DFT results

hybrid DFT (HSE06) predicts that trigonal Yb2O2S (P-3m1) (at p = 6 GPa) (remark: 4f levels left out) has a calculated smallest valence-to-conduction band gap at the same k-point of 4.362 eV and a directionally averaged hole effective mass (harmonic mean) of 0.807 m₀.
DFT (r2SCAN) gives monoclinic NbSn2PtTe7Se (Pm) a N(E) within ~0.4 eV of EF of 0.497 states/eV per atom.
TM predicts that In4AlN3As2 (Cm) has a calculated band gap of 0.00 eV.
DFT (PBEsol) predicts that orthorhombic InNi4 (Immm) (ferromagnetically ordered) has a formation energy of 0.01 eV atom⁻¹.